r2SCAN+rVV10 run on antiparallel bilayer of CdI2-type ZnBr2 on ZrSe2 with its upper layer shifted 5/6 of the cell's long diagonal from AbC CbA stacking, heterostructure strained to a common lattice, labels start at the bottom plane, capital letters mark anions, AbC AcB stacking sits at 1/3 (remark: not checked against measurements) finished: energy relative to AbC AcB stacking = 42.70 meV per unit cell, interlayer spacing between the facing atomic planes = 3.556 Å, electrostatic potential step (vacuum above minus below) = 96.6 mV
HSE run on dysprosium(III) oxide [#206], Dy-site Cu, Wyckoff site 8a, coordination number 6 with O ligands, mean distance 2.28 Å, each chemical potential equal to the energy per atom of the pure element (remark: the guest's 4f shell is frozen; not checked against measurements) finished: formation energy with Fermi level in mid gap = 8.44 eV, most stable charge with Fermi level in mid gap = -1 e, formation energy with Fermi level at valence band top (charge +2) = 8.62 eV, formation energy with Fermi level at valence band top (charge +1) = 8.95 eV, formation energy with Fermi level at valence band top (charge 0) = 9.45 eV, formation energy with Fermi level at valence band top (charge -1) = 11.17 eV
harmonic transition-state theory on RPBE//rev-vdW-DF2 run on splitting of surface-bound N2O into surface-bound NO and one nitrogen adatom on iridium (111) precovered with methylcyclopentadienyl at an areal density of 1.9 nm⁻², 1.61 nm² surface supercell (remark: the barrier may be too high, as the path starts above the reactants' lowest state; the reactant is unbound in this method, so this means little) finished: log10 of the forward rate constant in s⁻¹ (200 °C) = 8.6, log10 of the forward rate constant in s⁻¹ (300 °C) = 9.4, log10 of the forward rate constant in s⁻¹ (400 °C) = 10.0
DD-r2SCAN run on gallium mononitride, Ga-site B neighboring Ga-site Cd, energetically preferred configuration in each charge state (remark: not checked against measurements) finished: relaxation volume (charge 0) = -4.0 Å³, slope of the formation energy with tensile biaxial strain in the (001) plane (charge 0) = 80 meV/%, slope of the formation energy with tensile strain under uniaxial stress along [100] (charge 0, minimum over orientations) = 9 meV/%, slope of the formation energy with tensile strain under uniaxial stress along [100] (charge 0, maximum over orientations) = 55 meV/%
HSE run on β-Si3N4 [P63/m], C on Si's site next to Ge on Si's site, net spin 0 μB at charge -2 and 1 μB at charge -3, in a metastable form at charge -2 (remark: one charge is never the lowest (negative U); one vibration describes it poorly; such values missed their lab check) finished: Huang Rhys factor (charge -2, from the geometry of charge -3) = 25, effective phonon energy (charge -2, along the -2/-3 configuration coordinate) = 59 meV, effective phonon energy (charge -3, along the -2/-3 configuration coordinate) = 53 meV, emission width at 0 K (hole capture at charge -3) = 0.41 eV
r2SCAN+rVV10 run on clean NiSi(010) slab (Miller indices referred to the Pnma cell with b shortest), Cl atom (bonded to Ga) of intact adsorbed GaCl3, adsorbate coverage of 0.89 per nm² (remark: the thin slab distorts; the surface is metastable, as it has a lower form; partly dissociated, with a bond stretched by over 18%; at best metastable, as a reacted form is lower) finished: bond length Cl-Ga = 2.14 Å, height above the adsorbate-free surface's top heavy atom = 4.2 Å
r²SCAN run on a-Ga-Zn-O (cation ratio Ga:Zn = 5:1), O atom (bonded to 3 Ga at 1.86 to 1.95 Å), defect-free quenched configuration #3 (remark: such values missed their lab check; a learned potential made the glass) finished: quadrupole coupling C_Q of ¹⁷O = 5.95 MHz, field-gradient asymmetry η = 0.20
PBEsol ΔSCF on HSE06 geometries run on amorphous ZrO2 on an amorphous Al2O3 substrate, O atom (bonded to 3 Al at 1.80 to 1.95 Å and 1 Zr at 2.49 Å; 2.2 Å from the defect's centre; 1.8 Å into the amorphous Al2O3 from the interface) at an O vacancy (charge 0; 3.0 Å into the amorphous Al2O3 from the interface) in a stack (remark: atoms' shifts narrowly missed their lab check; one small model of the interface) finished: core-level O 1s binding-energy shift (relative to the same atom without the defect) = 0.04 eV, initial-state part of the O 1s shift (relative to the same atom without the defect) = 0.33 eV, final-state (screening) part of the O 1s shift (relative to the same atom without the defect) = -0.29 eV
RPBE on r2SCAN geometries run on nickel disilicide [#225], Ni-site Ge (remark: not checked against measurements) finished: solution energy (against bulk Ge and bulk Ni) = 3.60 eV
ωB97X-D3(BJ) run on gas-phase ligand exchange between WO2(C2H5)Cl and Zn(C2H5)2 to form WO2(C2H5)2 and Zn(C2H5)Cl finished: reaction entropy at 298 K and 1 bar = -11.8 J/(mol K), zero-point contribution to the reaction enthalpy = 0.3 kJ/mol
r²SCAN run on moly disilicide [#180], C40 structure, (0001)[-12-10] shear, all other stress components relaxed (remark: treated as a metal, though r2SCAN gives it a small gap) finished: true shear stress (at 24.5% shear strain) = 0.46 GPa
r²SCAN run on elemental silicon [#227], interstitial F at the perfect 60° dislocation, Burgers vector 1/2⟨110⟩, line along ⟨110⟩, glide plane (111), core structure: glide set, with a 5/7 ring and its core atoms paired along the line, one defect per 15.4 Å of line (remark: this method missed its lab check) finished: binding energy to the dislocation (positive if they attract, Fermi level 0.21 eV above the valence band) = 1.16 eV, binding energy to the dislocation (positive if they attract, Fermi level 0.34 eV above the valence band) = 1.17 eV
HSE06 ΔSCF on r2SCAN geometries run on carbon [#227], substitutional Al neighboring substitutional Be, charge -1, atom: Be with 6 C at 1.62 to 1.93 Å and 1 Al at 1.96 Å, part of the defect (remark: such values missed their lab check, which had only other elements; one k-point can split like atoms by about 0.3 eV) finished: core-level Be 1s binding-energy shift (relative to Be on C's site at charge -2) = 5.65 eV
r²SCAN run on trimolybdenum silicide [#223], Cr3Si prototype, [100] tensile loading, all other stresses zero (remark: not checked against measurements; approximate; only a few wavevectors were tested) finished: true stress at the first instability (by a soft phonon) = 37.2 GPa, engineering tensile strain at the first instability = 17.9 %
HSE06-D3(BJ)//r2SCAN+rVV10 run on 4H-SiC(000-1), with one H on each top C atom, etch step (*Si)3CH + Br(g) → (*Si)3C• + HBr(g) (Br• taking H), 0.98 nm² cell (remark: not checked against measurements; its electronic state is in doubt; on the hexagonally stacked one of this polytype's two terraces; the gas has taken charge in one state, which semilocal DFT tends to put too low; without the halogen atom's spin-orbit coupling) finished: adsorption energy before reaction (negative if bound) = -0.64 eV
r2SCAN ΔSCF on HSE06 geometries run on amorphous Al2O3 on an amorphous InGa3Zn2O8 substrate, Al atom (bonded to 5 O at 1.76 to 2.04 Å; 2.2 Å from the defect's centre; 2.5 Å into the amorphous Al2O3 from the interface) at an O vacancy (charge +2; 1.9 Å into the amorphous Al2O3 from the interface) in a stack (remark: atoms' shifts narrowly missed their lab check; one small model of the interface; the frozen core made Al's shifts 12% off in test molecules) finished: core-level Al 2p binding-energy shift (relative to the mean line inside the amorphous Al2O3 without the defect) = 1.40 eV